{"compound": "hcp Al", "space_group": "P63/mmc", "system": "+0.8% strain applied along the [0001] axis", "method": "SevenNet-0 (machine-learned potential)", "E_strained − E_unstrained [meV per atom]": 0.160, "tension-positive uniaxial stress [GPa]": 0.388}
{"compound": "GeSi2C3", "space_group": "Cm", "system": "+1% biaxial strain parallel to (001)", "method": "GGA-PBEsol", "E_strained − E_unstrained [meV per atom]": 2.935, "mean in-plane normal stress in the tension-positive convention [GPa]": 4.336}
{"compound": "RuAl2", "space_group": "Fddd", "system": "-1.5% uniaxial strain along [010]", "method": "mBEEF", "E_strained − E_unstrained [meV per atom]": 3.285, "tension-positive uniaxial stress [GPa]": -5.131}
{"compound": "Ga2AlBP4", "space_group": "Amm2", "system": "-3% strain applied along the [010] axis", "method": "GGA-PBEsol", "E_strained − E_unstrained [meV per atom]": 8.674, "tension-positive uniaxial stress [GPa]": -5.223}
{"compound": "MgAs2", "space_group": "I4122", "system": "[110], [001] shear strain component = +3.6%", "method": "GGA-PBEsol", "E_strained − E_unstrained [meV per atom]": 2.149, "stress in shear [GPa]": 0.811}
{"compound": "half-Heusler TaRuSb", "system": "+2.4% strain applied along the [001] axis", "method": "PET-OMAD-S (machine-learned potential)", "E_strained − E_unstrained [meV per atom]": 5.419, "tension-positive uniaxial stress [GPa]": 3.865}
{"compound": "ordered Sn0.25Ge1.75C", "space_group": "P3m1", "system": "+0.5% strain applied along the [11-20] axis", "method": "PET-MAD-S 1.6 (machine-learned potential)", "E_strained − E_unstrained [meV per atom]": 0.219, "tension-positive uniaxial stress [GPa]": 0.915}
{"compound": "NiPdAg2O4", "space_group": "P2/m", "system": "+2% biaxial strain parallel to (001)", "method": "BEEF-vdW", "E_strained − E_unstrained [meV per atom]": 4.940, "mean in-plane normal stress in the tension-positive convention [GPa]": 3.007}
{"compound": "2H-YCuO2", "space_group": "P63/mmc", "system": "+1.6% uniaxial strain along [0001]", "method": "MS-B86bl", "E_strained − E_unstrained [meV per atom]": 2.430, "tension-positive uniaxial stress [GPa]": 3.511}
{"compound": "CsMgAgS2", "space_group": "Cmme", "system": "+1.5% biaxial strain parallel to (010)", "method": "r²SCAN", "E_strained − E_unstrained [meV per atom]": 1.889, "mean in-plane normal stress in the tension-positive convention [GPa]": 0.713}
{"compound": "ordered In0.25Al0.75As", "space_group": "P-43m", "system": "-1.6% strain applied along the [001] axis", "method": "PET-MAD-S 1.6 (machine-learned potential)", "E_strained − E_unstrained [meV per atom]": 1.067, "tension-positive uniaxial stress [GPa]": -0.925}
{"compound": "ZnSiPSb", "space_group": "Cc", "system": "+1.5% (001) biaxial strain, out-of-plane dimension fixed", "method": "CHGNet 0.3.0 (machine-learned potential)", "E_strained − E_unstrained [meV per atom]": 4.097, "mean in-plane normal stress in the tension-positive convention [GPa]": 1.823}